Calculated properties

Compound & Symmetry & Case & Theory & Mean atomic volume [A^3/atom] \\
\hline
YMoO3 & R3c & - & r²SCAN+U & 13 \\
Ga₂TaO₃ & P1 & - & r2SCAN meta-GGA & 14 \\
ordered Ge₀.₅Si₀.₅ & P3₁12 & no spin & r2SCAN meta-GGA & 23 \\
(ClOF3)(ClF3) & P212121 & - & r²SCAN+rVV10 & 14 \\
MnRuCu₃As & P3m1 & - & r2SCAN meta-GGA & 13 \\
Pr₂Cd₃Sb₄ & P3m1 & - & r²SCAN+rVV10 & 31 \\
MoSn3As6 & P21 & - & r²SCAN+rVV10 & 22 \\
BaZrSe₃ (barium zirconium selenide) & Pnma & - & r²SCANh & 28 \\
Cu₅Si₂ & P2₁/m & - & r2SCAN meta-GGA & 12 \\
Ba2CrN3 & P-1 & - & r2SCAN meta-GGA & 18 \\
Cu₅Si₃ & P2₁/m & - & r2SCAN meta-GGA & 13 \\
VAg2As2 & C2/m & - & r²SCAN+rVV10 & 16 \\
FeAlGe₂ & P3̄m1 & - & r2SCAN meta-GGA & 18 \\
MgNi₂GeO₅ & C2/m & - & r²SCAN+U & 10 \\
Ti₂MnFeRuCu & P4/nmm & - & r2SCAN meta-GGA & 14 \\
SrZnSb₃ & Pbcm & - & r2SCAN meta-GGA & 28 \\